Simulation summary

r2SCAN+rVV10 run on hydroxylated wurtzite ZnO(0001) (5.6 bridging OH/nm²), surface Zn atom (bonded to 3 O; 1.5 Å below the adsorbate-free surface's top heavy atom) beside intact adsorbed MoF6, θ = 0.92 nm⁻² (remark: the slab has an unscreened polarization field; partly dissociated, with a bond stretched by over 18%; a bond of the surface opens) finished: minimum Zn–O bond length = 1.90 Å, longest Zn–O bond = 1.94 Å